Calculations on a sheet of CoTe2 in P-3m1 (2 layers) with PBE+D2 yield a density of states within about 0.2 eV of the Fermi energy of 0.618 states/eV per atom.
With PBEsol, we obtain for a sheet of ZrSnS4 in P2/m (3 layers) (remark: doubtful: the gap is so narrow that the bands may be crossed or inverted) a calculated smallest valence-to-conduction band gap at the same k-point of 0.803 eV.
Calculations on a neutral F interstitial in CdZnO2 in P-4m2 (32-atom cell, from the pure elements) with SCAN (remark: doubtful: it includes the strain energy of another functional's geometry) yield a ΔEf of -0.66 eV.
With r²SCAN, we obtain for trigonal TiSn3O8 in No. 156 a calculated VBM–CBM gap of 3.13 eV.
With PBEsol, we obtain for Au2In3Sb in R3m (remark: doubtful) a density of states within about 0.4 eV of the Fermi energy of 0.317 states/eV per atom.
With PBE, we obtain for the (001) surface plane of cubic MoAl12 in No. 204 (3.8 Å thick film) a surface energy per unit area of 1.22 J/m².
Calculations on Al substituting for Si in β-Si3N4 (16.7% Al substitution) with HSE06+D3(BJ) (remark: doubtful) yield a net μ_spin per cell of 0.994 μB.
Experiment gives AlN (wurtzite, P63mc) an electron affinity of 1.9 eV (298 K). Calculations on the (10-10) surface of wurtzite AlN in P63mc (8.1 Å film) with PBE+D3(BJ) yield an electron affinity χ of 3.15 eV.
Calculations on a neutral missing Mo atom (next to 6 Se) in trigonal ordered W0.5Mo0.5Se1.75Te0.25 in No. 156 (36-atom supercell, elemental reference states) with PBE+D3(BJ) yield a ΔEf of 5.41 eV.
With PBEsol, we obtain for the (10-10) surface plane of hexagonal AgZn2 in No. 194 (8.8 Å thick film) a surface energy per unit area of 1.06 J/m².
With PBE, we obtain for the (100) surface plane of orthorhombic Ni2GaBi in No. 31 (6.1 Å thick film) a surface energy per unit area of 0.93 J/m².
Calculations on a sheet of BiAlS3 in P3m1 (1 layer) with PBE+D3(BJ) (remark: doubtful) yield an electron affinity χ of 3.69 eV.